Calculated properties

We ran r²SCAN on melt-quenched amorphous HfO2-Al2O3 (molar ratio 81:19) (remark: a learned potential made the glass) and found that its total dielectric constant (electronic + ionic) is 15.989.